Q: What does r2SCAN+rVV10 give for In2SeS (#160)?
A: The crystal density is 5.07 g/cm^3, the decomposition energy ΔEd (compound minus competing phases) is 13 meV/atom and the atomisation energy per atom is 3.44 eV atom⁻¹.

Q: What does r²SCAN give for Ti4SiC2 (#194)?
A: The weighted surface energy γ̄ (Wulff shape) is 2.18 J/m2, the relative area of the most exposed facet family in the Wulff construction is 49 %, the flatness of the equilibrium crystal habit is 1, the degree of elongation of the equilibrium particle shape is 1.02, the sphericity (Wulff construction) is 0.91 and the energy of formation of a 5 nm nanocrystal is -0.562 eV atom⁻¹.

Q: What does r²SCAN give for W23NiN48 (#5)?
A: The magnetic moment is 0.00 μB per atom.

Q: What does r²SCAN give for orthorhombic bismuth vanadate(010) surface (against: water)?
A: The ionization potential (semilocal DFT) is 7.64 eV and the semilocal EA is 4.85 eV.

Task: estimate the r²SCAN result for Rb2MgZnF6 (Fm-3m).
Answer: mean atomic volume 13.6 Å³ per atom

Q: What does r²SCAN give for ZnNdPO (#166)?
A: The mean atomic volume is 17.8 Å³ per atom.

Q: What does RPBE give for the (10-17) surface of Hf2Nb2C3 (R-3m)?
A: The ΔE_ads of undissociated CO at the RPBE level is -1.98 eV.

Q: What does r²SCAN give for interstitial Zn in delafossite YCuO2 (R-3m)?
A: The Eb of one added Zn atom is -2.13 eV, the insertion voltage for a single Zn atom is -1.06 V, the ΔV_rel(Zn_i) is 4.2 Å³ and the change in total magnetic moment of the cell on adding one Zn atom is 0.00 μB.

Q: What does r²SCAN give for aluminum oxyfluoride(210) surface (#62)?
A: The surface energy is 1.19 J/m2.

Q: What does r2SCAN+rVV10 give for SrLaO4(013) surface (#38) (remark: may be polar)?
A: The surface energy is 0.67 J/m2.

Task: estimate the r²SCAN result for AlB2-type Ga2Ca (#191) (remark: with most of the surface rearranged).
Answer: degree of elongation of the equilibrium particle shape 1, flatness of the equilibrium crystal habit 1.12, relative area of the most exposed facet family in the Wulff construction 85 %, weighted surface energy γ̄ (Wulff shape) 0.87 J/m2, energy of formation of a 5 nm nanocrystal -0.418 eV atom⁻¹ and sphericity (Wulff construction) 0.92

Q: What does RPBE give for MoTa4C4(10-13) surface (#156)?
A: The energy of hydrogen adsorption with the revised Perdew–Burke–Ernzerhof (RPBE) functional is -0.84 eV.